Calculated properties

CrIrNi [P2$_{1}$/m] was studied in MACE-MPA-0 (machine-learned potential), where its formation energy equals -0.12 eV/atom.
SrMgSb [I4/mmm] was studied in r2SCAN, where its formation energy equals -0.87 eV/atom.
Within vdW-DF-cx, SrCaIr$_{2}$O$_{6}$ [Amm2] (1 + 1 superlattice) (remark: doubtful: it includes the strain energy of another functional's geometry) is found to have a formation energy of -1.95 eV/atom.
Cu$_{2}$C$_{2}$N$_{2}$SeS [Pm] (3 + 3 superlattice) was studied in PBEsol+D3(BJ) (remark: doubtful: it includes the strain energy of another functional's geometry), where its formation energy equals 0.39 eV/atom.
Gd$_{2}$Ni$_{2}$SnGe [P-6m2] (1 + 1 superlattice) was studied in SCAN+rVV10 (remark: doubtful: it includes the strain energy of another functional's geometry), where its formation energy equals -0.67 eV/atom.
CaPbCu$_{4}$O$_{6}$ [Pmm2] (1 + 1 superlattice) was studied in PBEsol, where its formation energy equals -1.05 eV/atom.
Mo4Fe [I4/m] was studied in PBEsol, where its formation energy equals 0.12 eV/atom.
HfFeZn$_{2}$Ag$_{2}$ [Imm2] (1 + 1 superlattice) was studied in HSE06, where its formation energy equals 0.08 eV/atom.
Within PBEsol, MgLaCu$_{2}$ [P6$_{3}$/mmc] is found to have a formation energy of -0.13 eV/atom.
Fe$_{3}$Ni$_{3}$C$_{2}$ [P312] (2 + 2 superlattice) was studied in SevenNet-l3i5 (machine-learned potential), where its formation energy equals 0.02 eV/atom.
Within PET-OMat-S (machine-learned potential), NiPdSi [P4/nmm] is found to have a formation energy of -0.66 eV/atom.
Within r2SCAN, Ni$_{2}$Pd$_{2}$Au [Pmmm] (1 + 1 superlattice) (remark: doubtful: it includes the strain energy of another functional's geometry) is found to have a formation energy of 0.04 eV/atom.
In$_{8}$BiSb [P-3m1] (1 + 1 superlattice) was studied in rSCAN (remark: doubtful: it includes the strain energy of another functional's geometry), where its formation energy equals 0.06 eV/atom.
Cs$_{3}$RbSn$_{4}$Sb$_{4}$ [Cm] was studied in MACE-MPA-0 (machine-learned potential), where its formation energy equals -0.34 eV/atom.
Zr$_{2}$Ir$_{4}$SnSi [Amm2] (1 + 1 superlattice) was studied in PET-OMAD-S (machine-learned potential), where its formation energy equals -0.67 eV/atom.
Within HSE06, Mg$_{4}$Co$_{2}$Zn$_{3}$Cd$_{3}$ [R-3m] (1 + 1 superlattice) (remark: doubtful: it includes the strain energy of another functional's geometry) is found to have a formation energy of -0.04 eV/atom.
Within r2SCAN+D3(BJ), MgAgP [P4/nmm] is found to have a formation energy of -0.35 eV/atom.
NaLiSc$_{2}$S$_{4}$ [P3m1] (1 + 1 superlattice) was studied in PBEsol, where its formation energy equals -1.78 eV/atom.
YPt$_{2}$Ga$_{2}$ [P4/nmm] was studied in SevenNet-0 (machine-learned potential), where its formation energy equals -0.96 eV/atom.
MnVRh$_{2}$ [P4/mmm] (2 + 2 superlattice) was studied in HSE06 (remark: not the ground state; doubtful: it includes the strain energy of another functional's geometry), where its formation energy equals -0.31 eV/atom.
Within PBEsol, Sc2TeSe [R3m] is found to have a formation energy of -1.47 eV/atom.
Zr$_{2}$V$_{2}$GeSi [P4mm] was studied in SevenNet-0 (machine-learned potential), where its formation energy equals -0.73 eV/atom.
SrRhNiBiSb [P4/nmm] (1 + 1 superlattice) was studied in HSE06 (remark: doubtful: it includes the strain energy of another functional's geometry), where its formation energy equals -0.64 eV/atom.
Within LDA, TiTaV$_{2}$Ge$_{2}$ [P4mm] (remark: doubtful: it includes the strain energy of another functional's geometry) is found to have a formation energy of -0.52 eV/atom.
Within HSE06, ScHf$_{2}$As [Cmcm] is found to have a formation energy of -0.73 eV/atom.
CsNiS$_{2}$ [R-3m] was studied in WC (remark: doubtful: it includes the strain energy of another functional's geometry), where its formation energy equals -0.59 eV/atom.
Within r2SCAN, α′-Ag$_{3}$In is found to have a formation energy of -0.03 eV/atom.
Ti$_{2}$Fe$_{3}$Pt$_{3}$ [Pmmm] was studied in PBEsol (remark: doubtful), where its formation energy equals -0.58 eV/atom.
Within LDA, Pb3SnS4 [Pmm2] (remark: doubtful: it includes the strain energy of another functional's geometry) is found to have a formation energy of -0.56 eV/atom.
CsRbH$_{2}$Te$_{2}$ [Pm] (1 + 1 superlattice) was studied in HSE06, where its formation energy equals -0.61 eV/atom.
Within r2SCAN-L, ReGaSi [P4/nmm] is found to have a formation energy of -0.24 eV/atom.
Measurements on AlB2 (P6/mmm) find a formation enthalpy of -67 kJ/mol (hexagonal). Within HSE06, AlB$_{2}$ (aluminium diboride) [P6/mmm] is found to have a formation energy of -0.05 eV/atom.